{"formula": "Ta2W3Mo2", "sg": "Fmm2, orthorhombic", "xc": "r2SCAN meta-GGA", "remark": "doubtful: it includes the strain energy of another functional's geometry", "E_form [eV atom⁻¹]": 0.0}
{"formula": "Cs2AgSbCl6 double perovskite", "sg": "Fm-3m", "xc": "PET-OMAD-S+D3(BJ) (machine-learned potential)", "E_form [eV atom⁻¹]": -1.4}
{"formula": "YAl3P3N", "sg": "Cm, monoclinic", "xc": "SCAN", "remark": "doubtful: it includes the strain energy of another functional's geometry", "E_form [eV atom⁻¹]": -1.0}
{"formula": "BiSbSeTe2", "sg": "R3m", "case": "sheet, 1 layer", "xc": "DFT-LDA", "remark": "doubtful: it includes the strain energy of another functional's geometry", "E_form [eV atom⁻¹]": -0.2}
{"formula": "HfZr3O8", "sg": "Immm, orthorhombic", "xc": "DFT-LDA", "remark": "doubtful: it includes the strain energy of another functional's geometry", "E_form [eV atom⁻¹]": -3.8}
{"formula": "Zr3CN2", "sg": "Immm, orthorhombic", "xc": "DFT (PBEsol)", "E_form [eV atom⁻¹]": -1.7}
{"formula": "Li18Si5Ge3", "sg": "P3m1, trigonal", "xc": "PBE+D3(BJ)", "remark": "doubtful: it includes the strain energy of another functional's geometry", "E_form [eV atom⁻¹]": -0.3}
{"formula": "rock-salt europous oxide", "experiment": "formation enthalpy = -141.3 kcal/mol (oxygen bomb calorimetry)", "xc": "r2SCAN meta-GGA", "remark": "doubtful: it includes the strain energy of another functional's geometry", "E_form [eV atom⁻¹]": -3.0}
{"formula": "Ag2PbSiS4", "sg": "Aem2", "xc": "r2SCAN meta-GGA", "remark": "doubtful: it includes the strain energy of another functional's geometry", "E_form [eV atom⁻¹]": -0.4}
{"formula": "Tl3Al3Se5Te", "sg": "Cm, monoclinic", "xc": "r²SCAN+D3(BJ)", "E_form [eV atom⁻¹]": -0.5}
{"formula": "LuTaS2Se2", "sg": "Pm, monoclinic", "xc": "r²SCAN+rVV10", "E_form [eV atom⁻¹]": -1.5}
{"formula": "IrPd2NiGe2", "sg": "P4/nmm, tetragonal", "xc": "r2SCAN meta-GGA", "remark": "doubtful: it includes the strain energy of another functional's geometry", "E_form [eV atom⁻¹]": -0.3}
{"formula": "ScAl3O6", "sg": "P-3m1, trigonal", "xc": "SevenNet-l3i5 (machine-learned potential)", "E_form [eV atom⁻¹]": -3.1}
{"formula": "Hg3Zn3Se3TeS2", "sg": "P31m, trigonal", "xc": "PET-OMAD-S (machine-learned potential)", "E_form [eV atom⁻¹]": -0.4}
{"formula": "Sb3Ga3P2As4", "sg": "Cm", "xc": "rev-vdW-DF2", "E_form [eV atom⁻¹]": -0.1}
{"formula": "potassium lutetium sulfide", "sg": "R-3m, rhombohedral", "xc": "r2SCAN meta-GGA", "E_form [eV atom⁻¹]": -2.1}